vdW-DF gives Sr2Sc4S5O3 in Amm2, orthorhombic (remark: doubtful: it includes the strain energy of another functional's geometry) a ΔE_mix vs. Cmcm SrSc2O4 and Cmcm SrSc2S4 of 117.9 meV atom⁻¹.